DFT results

| formula | symmetry | case | theory | remark | result |
|---|---|---|---|---|---|
| low-density amorphous InGaZnO4 (5.53 g/cm³) | - | Ga atom (neighbours O at 1.80, 1.85 and 1.96 Å; H at 1.56 Å; nearest metal Zn at 2.81 Å; 1.56 Å from the defect) at interstitial H (charge -1; as H on metal; nearest metals Ga at 1.6 Å, In at 2.5 Å, In at 2.5 Å, Zn at 2.6 Å and Ga at 2.6 Å) | LAK ΔSCF on r2SCAN geometries | not checked against measurements; a learned potential made the glass; usually not the lowest form at this charge; without the cell's charged background, about 0.2 eV higher per unit of positive charge | core-level Ga 2p binding-energy shift (relative to its element's mean in the defect-free film) -0.43 eV |
| amorphous Ga2O3 | - | Ga atom (with a share of the trapped electrons; neighbours O at 1.87, 1.89 and 1.96 Å; nearest metal Ga at 2.38 Å; 2.82 Å from the defect) at interstitial H (charge -1; as a hydroxyl; nearest metals Ga at 2.4 Å, Ga at 2.4 Å, Ga at 2.8 Å, Ga at 3.0 Å and Ga at 3.3 Å) | LAK ΔSCF on r2SCAN geometries | not checked against measurements; a learned potential made the glass; metals trap two of the electrons, and in HSE06 such forms are almost never as stable as charge +1; includes a lasting rearrangement of the glass; without the cell's charged background, about 0.2 eV higher per unit of positive charge | core-level Ga 2p binding-energy shift (relative to its element's mean in the defect-free film) -0.34 eV |
| amorphous InGaO_x (In/Ga = 1/1) | - | Ga atom (neighbours O at 1.89, 1.89, 1.93 and 1.97 Å; H at 1.65 Å; nearest metal Ga at 3.00 Å; 1.65 Å from the defect) at interstitial H (charge -1; as H on metal; nearest metals Ga at 1.7 Å, Ga at 2.2 Å, In at 2.3 Å, In at 2.9 Å and Ga at 3.1 Å) | HSE06 ΔSCF on r2SCAN geometries | not checked against measurements; a learned potential made the glass; usually not the lowest form at this charge; includes a lasting rearrangement of the glass; without the cell's charged background, about 0.2 eV higher per unit of positive charge | core-level Ga 2p binding-energy shift (relative to its element's mean in the defect-free film) -0.66 eV |
| amorphous In-Ga-Zn oxide (In:Ga:Zn = 1:3:2) | - | Ga atom (neighbours O at 1.83, 1.89 and 1.93 Å; H at 1.55 Å; nearest metal Ga at 3.11 Å; 1.55 Å from the defect) at an O vacancy holding one H (charge -1; as H on metal; the missing O was bonded to 3 Ga; nearest metals Ga at 1.4 Å, In at 2.1 Å, Zn at 2.4 Å, Ga at 3.3 Å and Ga at 3.4 Å) | HSE06 ΔSCF on r2SCAN geometries | not checked against measurements; a learned potential made the glass; metals trap two of the electrons, and in HSE06 such forms are almost never as stable as charge +1; without the cell's charged background, about 0.2 eV higher per unit of positive charge | core-level Ga 2p binding-energy shift (relative to its element's mean in the defect-free film) -0.27 eV |
| GaN | - | Zr_Ga center, charge +1, atom: Ga with 4 N at 1.93 to 1.97 Å, 3.3 Å from the defect | HSE06 ΔSCF on r2SCAN geometries | such values missed their lab check, which had only other elements | core-level Ga 2p binding-energy shift (relative to the perfect crystal) 0.46 eV |
| a-InGaZnO (In:Ga:Zn = 4:1:1) | - | Ga atom (neighbours O at 1.82, 1.82, 1.84 and 1.96 Å; nearest metal Zn at 2.95 Å; 2.44 Å from the defect) at interstitial H (charge +1; as a hydroxyl; nearest metals Ga at 2.4 Å, In at 2.7 Å, In at 2.7 Å, Ga at 2.9 Å and Ga at 3.1 Å) | HSE06 ΔSCF on r2SCAN geometries | not checked against measurements; a learned potential made the glass; without the cell's charged background, about 0.2 eV higher per unit of positive charge | core-level Ga 2p binding-energy shift (relative to its element's mean in the defect-free film) 0.33 eV |
| Al2O3 on In0.5Ga0.5As(001) with As termination | - | Ga atom (bonded to 4 As at 2.47 to 2.59 Å; 2.6 Å into the In0.5Ga0.5As from the interface) in a stack | PBEsol ΔSCF on HSE06 geometries | atoms' shifts narrowly missed their lab check; one small model of the interface; the alloy is an ordered stand-in | core-level Ga 2p binding-energy shift (relative to the mean line inside the In0.5Ga0.5As) 0.02 eV; initial-state part of the Ga 2p shift (relative to the mean line inside the In0.5Ga0.5As) -0.01 eV; final-state (screening) part of the Ga 2p shift (relative to the mean line inside the In0.5Ga0.5As) 0.03 eV |
| amorphous Ga-Zn oxide (Ga:Zn = 5:1) | - | metal with a share of the trapped electrons at interstitial H (charge -1; with two electrons trapped on metals) | r2SCAN ΔSCF | not checked against measurements; a learned potential made the glass; without the cell's charged background, about 0.2 eV higher per unit of positive charge; some sites may ionize in a larger cell; some sites include a lasting rearrangement of the glass; most sites are probably less stable than at charge +1 | core-level Ga 2p binding-energy shift (relative to its element's mean in the defect-free film, mean over 12 sites where that is Ga) -0.57 eV; core-level Ga 2p binding-energy shift (relative to its element's mean in the defect-free film, lowest of 12 sites where that is Ga) -1.01 eV; core-level Ga 2p binding-energy shift (relative to its element's mean in the defect-free film, highest of 12 sites where that is Ga) 0.06 eV |
| amorphous InGaO_x (In/Ga = 3/1) | - | Ga atom (neighbours O at 1.91, 1.91, 1.92 and 1.93 Å; H at 1.68 Å; nearest metal Ga at 3.21 Å; 1.68 Å from the defect) at interstitial H (charge -1; as H on metal; nearest metals Ga at 1.7 Å, In at 1.7 Å, Ga at 2.6 Å, In at 2.9 Å and In at 3.4 Å) | HSE06 ΔSCF on r2SCAN geometries | not checked against measurements; a learned potential made the glass; usually not the lowest form at this charge; includes a lasting rearrangement of the glass; without the cell's charged background, about 0.2 eV higher per unit of positive charge | core-level Ga 2p binding-energy shift (relative to its element's mean in the defect-free film) -0.26 eV |
| a-InGaZnO (In:Ga:Zn = 1:2:1) | - | Ga atom (neighbours O at 1.81, 1.86 and 1.92 Å; H at 1.55 Å; nearest metal Zn at 2.99 Å; 1.55 Å from the defect) at an O vacancy holding one H (charge -1; as H on metal; the missing O was bonded to 3 In and 1 Ga; nearest metals Ga at 2.3 Å, In at 2.3 Å, In at 2.4 Å, In at 2.5 Å and Zn at 3.1 Å) | r2SCAN ΔSCF | not checked against measurements; a learned potential made the glass; it may ionize in a larger cell; metals trap two of the electrons, and in HSE06 such forms are almost never as stable as charge +1; includes a lasting rearrangement of the glass; without the cell's charged background, about 0.2 eV higher per unit of positive charge | core-level Ga 2p binding-energy shift (relative to its element's mean in the defect-free film) -0.09 eV |
| HfO2 on GaAs(110) | - | Ga atom (bonded to 4 As at 2.47 to 2.49 Å; 2.8 Å into the GaAs from the interface) in a stack | r2SCAN ΔSCF on HSE06 geometries | atoms' shifts narrowly missed their lab check; one small model of the interface | core-level Ga 2p binding-energy shift (relative to the mean line inside the GaAs) -0.03 eV |
| zinc-blende GaAs | F-43m | Ti on Ga's site, charge +1, atom: Ga with 4 As at 2.45 to 2.49 Å, 4.0 Å from the defect | r2SCAN ΔSCF | such values missed their lab check, which had only other elements; one k-point can split like atoms by about 0.3 eV | core-level Ga 2p binding-energy shift (relative to the perfect crystal) 0.25 eV; initial-state part of the Ga 2p shift (relative to the perfect crystal) 0.27 eV; final-state (screening) part of the Ga 2p shift (relative to the perfect crystal) -0.02 eV |